{"formula": "Br1 H3 Li1 N1", "sg": "P21", "xc": "HSE06+D3", "remark": "doubtful: two programs disagree under rev-vdW-DF2", "β of the conventional cell [°]": 105.2, "mean distance from the Br site to its 7 nearest neighbours [Å]": 2.764}
{"formula": "C7H5Bi", "sg": "Pc", "xc": "HSE06+D3", "remark": "doubtful: two programs disagree under rVV10", "β of the conventional cell [°]": 94.08}
{"formula": "Ni3Fe2Co3", "sg": "Pm", "xc": "GGA-PBEsol", "remark": "doubtful", "β of the conventional cell [°]": 90.01}
{"formula": "BaVI4", "sg": "P2/m", "xc": "r²SCAN+D3(BJ)", "remark": "doubtful", "β of the conventional cell [°]": 93.03}